Experimentally, K2S (Fm-3m) has a formation enthalpy of -365 kJ/mol, or -1.26 eV/atom (298 K). K2S [Fm-3m] was studied in r2SCAN+rVV10, where its formation energy equals -1.27 eV/atom. Within r2SCAN meta-GGA, orthorhombic H3Li2Na [Immm, No. 71] is found to have a formation energy of -0.37 eV/atom. Within r2SCAN meta-GGA, Ba2BiRhO6 [Fm-3m] is found to have a formation energy of -1.86 eV/atom. Within r2SCAN meta-GGA, cubic BBe4Li7Si3 [P-43m, No. 215] is found to have a formation energy of 0.01 eV/atom. Within r2SCAN meta-GGA, ScCoGe [P-62m] is found to have a formation energy of -0.67 eV/atom. CuPSe [Cc] was studied in r2SCAN meta-GGA, where its formation energy equals -0.17 eV/atom. rhombohedral Al2C2Mg3 [R-3m, No. 166] was studied in r2SCAN meta-GGA, where its formation energy equals -0.05 eV/atom. NaNbN2 [R-3m] was studied in r2SCAN meta-GGA, where its formation energy equals -0.99 eV/atom. trigonal Cl6Cu3In [P31m, No. 157] was studied in rev-vdW-DF2, where its formation energy equals -0.77 eV/atom. orthorhombic B2MoNb [Amm2, No. 38] was studied in r2SCAN meta-GGA, where its formation energy equals -0.69 eV/atom. tetragonal LiPbSb2 [P4/mmm, No. 123] was studied in r2SCAN+rVV10, where its formation energy equals -0.18 eV/atom. Within r2SCAN meta-GGA, OsSi4P4 [P1] is found to have a formation energy of -0.38 eV/atom. Experiment gives F2MoO2 (phase not stated) a formation enthalpy of -1200 kJ/mol (298 K). monoclinic F2MoO2 [Cc, No. 9] was studied in r2SCAN meta-GGA, where its formation energy equals -2.40 eV/atom. Within r2SCAN+rVV10, K5V3F20 [P-1] is found to have a formation energy of -3.07 eV/atom. lucabindiite (As4ClKO6) was studied in r2SCAN+rVV10, where its formation energy equals -1.48 eV/atom. Within r2SCAN meta-GGA, Sc3BSb [Pm-3m] is found to have a formation energy of -0.75 eV/atom. trigonal NaNbSSe [P3m1, No. 156] was studied in r2SCAN meta-GGA, where its formation energy equals -1.28 eV/atom. monoclinic CuLiO2 [C2/m, No. 12] was studied in r2SCAN+rVV10, where its formation energy equals -1.29 eV/atom. tetragonal Mo2P2Sr [I4/mmm, No. 139] was studied in r2SCAN meta-GGA, where its formation energy equals -0.72 eV/atom. CaAuBi [F-43m] was studied in r2SCAN+rVV10, where its formation energy equals -0.79 eV/atom. Be2VO3F3 [C2] was studied in DFT-LDA, where its formation energy equals -3.04 eV/atom. Experimentally, AgI (iodargyrite, P63mc) has a formation enthalpy of -61.8 kJ/mol (298 K). Within r2SCAN+rVV10, trigonal AgI [P3m1, No. 156] is found to have a formation energy of -0.23 eV/atom. trigonal MgS3Zr2 [P-3m1, No. 164] was studied in r2SCAN meta-GGA, where its formation energy equals -1.61 eV/atom. CaZrH4 [P4/mmm] was studied in r2SCAN meta-GGA, where its formation energy equals -0.61 eV/atom. rhombohedral C2S3Zr4 [R3m, No. 160] was studied in r2SCAN meta-GGA, where its formation energy equals -1.43 eV/atom. triclinic AgNO3·H2O [P1, No. 1] was studied in r2SCAN+D4, where its formation energy equals -0.58 eV/atom. Within r2SCAN+D4, rhombohedral HfSe2 [R-3m, No. 166] is found to have a formation energy of -1.53 eV/atom. tetragonal Al8Ca3Li [P-4m2, No. 115] was studied in r2SCAN meta-GGA, where its formation energy equals -0.28 eV/atom. CuNH2 [P21/m] was studied in r2SCAN+rVV10, where its formation energy equals -0.11 eV/atom. Experimentally, AlCl3 (hexagonal) has a formation enthalpy of -704.2 kJ/mol, or -1.825 eV/atom (298 K). AlCl3 [P63/mmc] was studied in r2SCAN+rVV10, where its formation energy equals -1.60 eV/atom. orthorhombic SSeTh [Pnma, No. 62] was studied in r2SCAN meta-GGA, where its formation energy equals -2.23 eV/atom. In the lab, BaCN2 (phase not stated) shows a formation enthalpy of -63.6 kcal/mol, or -0.689 eV/atom (298 K). tetragonal BaCN2 [I4/mcm, No. 140] was studied in r2SCAN+rVV10, where its formation energy equals -0.99 eV/atom.